Simulation summary

| Compound | Space group | Functional | Result |
|---|---|---|---|
| monoclinic CrSe4Ta | P2/m | r2SCAN+rVV10 | exfoliation energy per unit area 19.6 meV/Å²; E_exf per atom 70 meV per atom; exfoliation energy relative to a lower-energy bulk stacking 21.0 meV/Å²; monolayer density of states at the Fermi level 0.14 per eV per atom; energy overlap between the valence and conduction bands of a single layer 0.24 eV |
| TlIrOCl4 | C2/m | r2SCAN+rVV10 | exfoliation energy per unit area 18.4 meV/Å²; E_exf per atom 71 meV per atom; monolayer density of states at the Fermi level 0.73 per eV per atom; monolayer WF 6.88 eV; vertical distance between the top and bottom atoms of a layer 3.31 Å |
| trigonal CI2Lu2 | P-3m1 | r2SCAN+rVV10 | exfoliation energy per unit area 17.6 meV/Å²; E_exf per atom 43 meV per atom; ionization potential of the 2D sheet 5.09 eV |
| monoclinic CoS6V2 | C2/m | r2SCAN+rVV10 | exfoliation energy per unit area 24.2 meV/Å²; E_exf per atom 72 meV per atom; monolayer density of states at the Fermi level 0.13 per eV per atom; monolayer WF 6.00 eV; single-layer total magnetization 0.67 μB per formula unit |
| Ca3Cu2Sn2P4 | P-3m1 | r2SCAN+rVV10 | exfoliation energy per unit area 23.8 meV/Å²; E_exf per atom 30 meV per atom; exfoliation energy relative to a lower-energy bulk stacking 30.8 meV/Å² |
| monoclinic RhS4 | P21/c | r2SCAN+rVV10 | exfoliation energy per unit area 20.9 meV/Å²; E_exf per atom 63 meV per atom; exfoliation energy relative to a lower-energy bulk stacking 25.2 meV/Å²; monolayer density of states at the Fermi level 0.53 per eV per atom; monolayer WF 5.92 eV |
| monoclinic ordered Hf0.5Zr0.5Se3 | Pm | r2SCAN+rVV10 | exfoliation energy per unit area 20.8 meV/Å²; E_exf per atom 53 meV per atom; vacuum level difference between the two sides of the monolayer 0.07 eV |
| monoclinic Co2MgMn4O12 | C2 | r2SCAN+U+rVV10 | exfoliation energy per unit area 22.2 meV/Å²; E_exf per atom 24 meV per atom; exfoliation energy relative to a lower-energy bulk stacking 23.8 meV/Å²; ionization potential of the 2D sheet 8.73 eV |
| K(H2S)(SH) | Cmc21 | r2SCAN+rVV10 | exfoliation energy per unit area 9.1 meV/Å²; E_exf per atom 25 meV per atom; interlayer binding energy without relaxation of the isolated layer 32.4 meV/Å²; ionization potential of the 2D sheet 6.13 eV |
| orthorhombic Ba2CaRh | Immm | r2SCAN+rVV10 | exfoliation energy per unit area 31.2 meV/Å²; E_exf per atom 200 meV per atom; monolayer density of states at the Fermi level 0.27 per eV per atom; monolayer WF 2.18 eV; vertical distance between the top and bottom atoms of a layer 4.04 Å |
| tetragonal BCoSr | P4/nmm | r2SCAN+rVV10 | exfoliation energy per unit area 71.1 meV/Å²; E_exf per atom 155 meV per atom; monolayer density of states at the Fermi level 0.51 per eV per atom; monolayer WF 3.40 eV; vertical distance between the top and bottom atoms of a layer 4.97 Å |
| trigonal CaHf8S16 | P-3m1 | r2SCAN+rVV10 | exfoliation energy per unit area 20.1 meV/Å²; E_exf per atom 36 meV per atom; monolayer density of states at the Fermi level 0.35 per eV per atom; monolayer WF 5.01 eV; vertical distance between the top and bottom atoms of a layer 9.73 Å |
| monoclinic BrC2ClGd2 | Cm | r2SCAN+rVV10 | exfoliation energy per unit area 14.1 meV/Å²; E_exf per atom 31 meV per atom; monolayer density of states at the Fermi level 0.27 per eV per atom; energy overlap between the valence and conduction bands of a single layer 0.46 eV; vacuum level difference between the two sides of the monolayer 0.02 eV |
| tetragonal Ag2Te (silver telluride) | P4212 | r2SCAN+rVV10 | exfoliation energy per unit area 26.3 meV/Å²; E_exf per atom 140 meV per atom; ionization potential of the 2D sheet 5.54 eV; E_vac − E_CBM (monolayer) 4.53 eV |
| SiTe | Cmc21 | r2SCAN+rVV10 | exfoliation energy per unit area 19.3 meV/Å²; E_exf per atom 75 meV per atom; ionization potential of the 2D sheet 4.64 eV; E_vac − E_CBM (monolayer) 3.90 eV |
| monoclinic F6HfIn2 | C2/m | r2SCAN+rVV10 | exfoliation energy per unit area 14.1 meV/Å²; E_exf per atom 40 meV per atom; ionization potential of the 2D sheet 6.15 eV |
| orthorhombic ordered ZrI1.5Br0.5 | Pmn21 | r2SCAN+rVV10 | exfoliation energy per unit area 15.2 meV/Å²; E_exf per atom 63 meV per atom; vacuum level difference between the two sides of the monolayer 0.14 eV |
| monoclinic C3H2CuN7 | P21/c | r2SCAN+rVV10 | exfoliation energy per unit area 54.9 meV/Å²; E_exf per atom 68 meV per atom; ionization potential of the 2D sheet 3.48 eV; E_vac − E_CBM (monolayer) 1.49 eV |
| rhombohedral CSe2Ta2 | R-3m | r2SCAN+rVV10 | exfoliation energy per unit area 23.2 meV/Å²; E_exf per atom 44 meV per atom; exfoliation energy relative to a lower-energy bulk stacking 25.3 meV/Å²; monolayer density of states at the Fermi level 0.16 per eV per atom; monolayer WF 5.05 eV |
| rhombohedral P2Se6V | R3 | r2SCAN+rVV10 | exfoliation energy per unit area 17.4 meV/Å²; E_exf per atom 65 meV per atom; monolayer WF 5.71 eV; single-layer total magnetization 1 μB per formula unit |
| rhombohedral Ag3Br8Ir | R-3m | r2SCAN+rVV10 | exfoliation energy per unit area 15.3 meV/Å²; E_exf per atom 70 meV per atom; monolayer density of states at the Fermi level 0.87 per eV per atom; monolayer WF 6.38 eV; single-layer total magnetization 1.02 μB per formula unit |
| monoclinic AuBr4Li | P21/c | r2SCAN+rVV10 | exfoliation energy per unit area 12.9 meV/Å²; E_exf per atom 57 meV per atom; ionization potential of the 2D sheet 7.20 eV |
| orthorhombic ordered W0.5Mo0.5S2 | Amm2 | r2SCAN+rVV10 | exfoliation energy per unit area 20.8 meV/Å²; E_exf per atom 60 meV per atom; exfoliation energy relative to a lower-energy bulk stacking 22.5 meV/Å² |
| orthorhombic Ba2IrSr | Cmmm | r2SCAN+rVV10 | exfoliation energy per unit area 24.2 meV/Å²; E_exf per atom 161 meV per atom; exfoliation energy relative to a lower-energy bulk stacking 29.9 meV/Å²; monolayer density of states at the Fermi level 0.32 per eV per atom; monolayer WF 2.22 eV |
| tetragonal CaFI | P4/nmm | r2SCAN+rVV10 | exfoliation energy per unit area 14.7 meV/Å²; E_exf per atom 39 meV per atom; ionization potential of the 2D sheet 6.75 eV |
| rhombohedral InTe (indium monotelluride) | R-3m | r2SCAN+rVV10 | exfoliation energy per unit area 14.8 meV/Å²; E_exf per atom 60 meV per atom; ionization potential of the 2D sheet 5.68 eV |
| monoclinic CoPt2Te6 | C2/m | r2SCAN+rVV10 | exfoliation energy per unit area 27.7 meV/Å²; E_exf per atom 122 meV per atom; exfoliation energy relative to a lower-energy bulk stacking 35.1 meV/Å²; monolayer density of states at the Fermi level 0.27 per eV per atom; monolayer WF 5.03 eV |
| hexagonal AsNi2S2 | P63/mmc | r2SCAN+rVV10 | exfoliation energy per unit area 33.0 meV/Å²; E_exf per atom 70 meV per atom; monolayer density of states at the Fermi level 0.37 per eV per atom; monolayer WF 6.00 eV; vertical distance between the top and bottom atoms of a layer 4.60 Å |
| monoclinic IrSnTe4 | C2/m | r2SCAN+rVV10 | exfoliation energy per unit area 27.6 meV/Å²; E_exf per atom 136 meV per atom; interlayer binding energy without relaxation of the isolated layer 35.8 meV/Å²; exfoliation energy relative to a lower-energy bulk stacking 30.9 meV/Å²; monolayer density of states at the Fermi level 0.35 per eV per atom |
| TlReOCl4 | C2/m | r2SCAN+rVV10 | exfoliation energy per unit area 15.8 meV/Å²; E_exf per atom 63 meV per atom; ionization potential of the 2D sheet 6.66 eV |
| monoclinic NbTe4Zr | P2/m | r2SCAN+rVV10 | exfoliation energy per unit area 24.0 meV/Å²; E_exf per atom 102 meV per atom; monolayer density of states at the Fermi level 0.51 per eV per atom; monolayer WF 4.78 eV; vertical distance between the top and bottom atoms of a layer 3.64 Å |
| triclinic C8H7EuO9S | P-1 | r2SCAN+rVV10 | exfoliation energy per unit area 17.4 meV/Å²; E_exf per atom 21 meV per atom; interlayer binding energy without relaxation of the isolated layer 26.4 meV/Å²; ionization potential of the 2D sheet 7.00 eV |